Task: estimate the SOGGA result for CaMg5Y4 [P4/mmm, no. 123] (remark: doubtful: it includes the strain energy of another functional's geometry).
Answer: energy of formation -0.09 eV per atom

Task: estimate the DFT-PBEsol result for the (010) surface plane of GaTaO4 [Pbcn, no. 60] (t_film = 5.8 Å).
Answer: ionization potential 7.53 eV

Q: What does SevenNet-l3i5 (machine-learned potential) give for Co8FeRu5Ni2 [I-42m, no. 121]?
A: The highest zone-centre vibration of the computed cell is 302.8 cm⁻¹ and the energy of mixing from Co4Fe3Ni and Co4Ru3Ni in the P-4m2 structure is -3.541 meV/atom.

Task: estimate the r²SCAN+SOC result for indium replacing zinc (6-fold site) in ScZn2 [P6_3/mmc, no. 194] (1 out of 24).
Answer: density of states within about 0.4 eV of the Fermi level 0.747 states/eV per atom

Task: estimate the hybrid DFT (HSE06) result for a neutral Hf-on-Sc antisite in YScHf2P4 [P2/m] (32-atom cell, from the pure elements) (remark: doubtful: it includes the strain energy of another functional's geometry).
Answer: defect formation energy 0.90 eV

Q: What does DFT (LDA) give for the (010) surface of WCoPt [Imm2] (9.2 Å film)?
A: The work function is 5.13 eV.

Task: estimate the BLYP result for CrRh4 [I4/m, no. 87].
Answer: net moment 0.30 μB per atom

Q: What does DFT (r2SCAN) give for the (010) surface plane of VRuO3 [P-1, no. 2] (t_film = 12.7 Å) (remark: doubtful)?
A: The mean distance to the nearest neighbour is 1.910 Å, the distance between the film's outermost nuclei is 12.30 Å and the shortest distance between two atoms is 1.707 Å.

Q: What does PET-OMat-S (machine-learned potential) give for the (11-20) surface plane of MgZn2O3 [P-3m1, no. 164] (t_film = 9.0 Å)?
A: The surface energy is 1.58 J/m².

Task: estimate the HISS result for Cd substituting for Mo in MoP2 [Cmc21] (1 in 12).
Answer: density of states within about 0.4 eV of the Fermi level 0.132 states/eV per atom

Q: What does HSE12s give for zinc replacing arsenic in Cu3AsS4 [I-42m, no. 121] (1 out of 5)?
A: The density of states within about 0.4 eV of the Fermi level is 0.329 states/eV per atom.

Task: estimate the DFT (r2SCAN) result for gallium replacing zinc (site 3 of 4) in ordered Cd0.5Zn0.5S0.875Se0.125 [P3m1, no. 156] (1 out of 12).
Answer: lattice constant a 4.008 Å, lattice constant c 26.46 Å, mean distance from the doped site to its 4 nearest neighbours 2.436 Å and change in volume per atom 0.885 %